{"compound": "Ra₂IrNiO₆", "space_group": "Fm3̄m, no. 225", "system": "neutral nickel interstitial (Niᵢ), 30-atom cell, from the pure elements", "method": "HSE06 hybrid DFT", "remark": "doubtful: it includes the strain energy of another functional's geometry", "formation energy E_f [eV]": 0.92}
{"compound": "Zr2TiNi4Sb4", "space_group": "I-42m", "system": "neutral Ti-on-Ni antisite, 33-atom cell, from the pure elements", "method": "r2SCAN+rVV10", "remark": "doubtful: it includes the strain energy of another functional's geometry", "formation energy E_f [eV]": 0.52}
{"compound": "Be12Mo", "space_group": "I4/mmm", "system": "neutral Be-on-Mo antisite, 52-atom cell, Mo-rich", "method": "mBEEF", "remark": "doubtful: it includes the strain energy of another functional's geometry", "formation energy E_f [eV]": 2.80}
{"compound": "SrHOI", "space_group": "P6₃mc, no. 186", "system": "neutral iodine interstitial (Iᵢ), 32-atom cell, from the pure elements", "method": "r2SCAN meta-GGA", "formation energy E_f [eV]": 2.15}
{"compound": "In₃Se₂S₂", "space_group": "R3m, no. 160", "system": "neutral sulfur-site vacancy (V(S)) (site 1 of 2), 28-atom cell, from the pure elements", "method": "vdW-DF2", "remark": "doubtful: it includes the strain energy of another functional's geometry", "formation energy E_f [eV]": 0.30}
{"compound": "Cd₃S₂Se", "space_group": "Immm, no. 71", "system": "neutral cadmium-site vacancy (V(Cd)) (site 1 of 2), 30-atom cell, from the pure elements", "method": "SevenNet-0 (machine-learned potential)", "formation energy E_f [eV]": 1.51}
{"compound": "ScAgTe₂", "space_group": "P4̄2₁m, no. 113", "system": "neutral tellurium-site vacancy (V(Te)), 32-atom cell, from the pure elements", "method": "r2SCAN-L", "remark": "doubtful: it includes the strain energy of another functional's geometry", "formation energy E_f [eV]": 2.29}
{"compound": "Hf₅Co₄Pd", "space_group": "P4/mmm, no. 123", "system": "neutral hafnium-site vacancy (V(Hf)) (site 3 of 3), 40-atom cell, from the pure elements", "method": "MACE-MPA-0 (machine-learned potential)", "formation energy E_f [eV]": 1.88}
{"compound": "InAl₅", "space_group": "P4/mmm, no. 123", "system": "neutral aluminum-site vacancy (V(Al)) (site 3 of 3), 54-atom cell, In-rich", "method": "r2SCAN+D3(BJ)-ATM", "formation energy E_f [eV]": 0.39}
{"compound": "Ba₂Au", "space_group": "I4/mmm, no. 139", "system": "neutral barium interstitial (Baᵢ), 27-atom cell, Ba-rich", "method": "r2SCAN+D3(BJ)-ATM+SOC", "remark": "doubtful: it includes the strain energy of another functional's geometry", "formation energy E_f [eV]": 1.99}
{"compound": "Ca₂Pt₃InGa₄", "space_group": "P4̄m2, no. 115", "system": "neutral calcium on the gallium site (Ca(Ga)) (site 2 of 3), 30-atom cell, from the pure elements", "method": "PET-OMat-S (machine-learned potential)", "formation energy E_f [eV]": 0.56}
{"compound": "MgNiSi₃", "space_group": "I4mm, no. 107", "system": "neutral silicon on the magnesium site (Si(Mg)), 25-atom cell, from the pure elements", "method": "DFT-LDA", "remark": "doubtful: it includes the strain energy of another functional's geometry", "formation energy E_f [eV]": 1.35}
{"compound": "KSO₄", "space_group": "P1̄, no. 2", "system": "neutral oxygen-site vacancy (V(O)) (site 1 of 4), 24-atom cell, from the pure elements", "method": "r2SCAN+D3(BJ)", "formation energy E_f [eV]": -0.53}
{"compound": "TiCoGe₂", "space_group": "P4/nmm, no. 129", "system": "neutral germanium-site vacancy (V(Ge)) (4-fold site), 32-atom cell, from the pure elements", "method": "r2SCAN meta-GGA", "formation energy E_f [eV]": 2.60}
{"compound": "Sc₂AgSi₂", "space_group": "P4/mbm, no. 127", "system": "neutral scandium on the silver site (Sc(Ag)), 30-atom cell, from the pure elements", "method": "BLYP", "remark": "doubtful: it includes the strain energy of another functional's geometry", "formation energy E_f [eV]": -0.21}
{"compound": "Zr₂Ga", "space_group": "P6₃/mmc, no. 194", "system": "neutral zirconium-site vacancy (V(Zr)) (14-fold site), 36-atom cell, Ga-rich", "method": "r2SCAN+SOC", "remark": "doubtful: it includes the strain energy of another functional's geometry", "formation energy E_f [eV]": 0.38}